DFT results

Compound, Space group, Method, Electron band mass [m_e]
Cd₂Ge₂As₃P, C2, r2SCAN+rVV10, 0.05
Cs₂H₂P₂O₇, C2/c, r2SCAN meta-GGA, 0.48
Na₂Mg₂O₃, P2₁/c, r2SCAN meta-GGA, 0.39
Sr₃AcFe₂O₈, Amm2, r2SCAN+U, 3.70